We ran rev-vdW-DF2//r2SCAN+rVV10 on the reaction N-[C3H7Cl2Si]* + MoO2Cl2 → N-MoOCl2(O[C3H7Cl2Si])* at a full inhibitor layer of trichloro(propyl)silane (bound by Si(nPr)Cl3 + H* → SiC3H7Cl2* + HCl; 2.6 per nm²), less one molecule per cell, on amorphous Si3N4 with 4.3 NH2 and 4.3 NH per nm² (1.16 nm² cell) (remark: not checked against measurements; an unconfirmed saddle; its edge-sharing tetrahedra may be unusually reactive; one patch of a glass that a learned potential made; the slab has a lower form) and found that its ETS relative to the separated reactants is 1.45 eV and its barrier height measured from the adsorbed state is 1.93 eV.

When an O atom (bonded to 1 In and 2 Ga; 2.87 Å from the defect) at an O vacancy holding two H (charge 0; as two H on metals; the missing O was bonded to 2 In and 1 Ga; nearest metals Ga at 1.9 Å, In at 2.1 Å, In at 2.2 Å, Ga at 3.6 Å and In at 3.7 Å) in non-crystalline In-Ga oxide of metal composition In:Ga = 1:1 is calculated with r²SCAN (remark: not checked against measurements; a learned potential made the glass; with the core hole its sign may differ), the O 1s binding energy shift in the initial-state approximation, relative to the O mean in the pristine film is 0.02 eV and the initial-state contribution to the O 1s binding energy shift, referenced to the same atom with no defect present is -0.03 eV.

When the midpoint of the slip by 1/3[1-100] on (0001) in a random hcp Ru0.833Ir0.167 alloy (without segregation) is calculated with r²SCAN (remark: rough), the expansion perpendicular to the fault plane is 0.11 Å.

We ran r2SCAN-D4//ωB97X-D3(BJ) on gaseous Sn(NEtMe)3 (name: tris(ethylmethylamido)tin) (remark: not checked against measurements; the ion is at best metastable) and found that its adiabatic ionization energy is 6.24 eV.